Calculated properties

Q: What does r²SCAN+U give for K2PbNi(NO2)6 [Fm-3] (remark: without LO-TO splitting)?
A: The highest Γ-point phonon frequency is 1398 cm-1.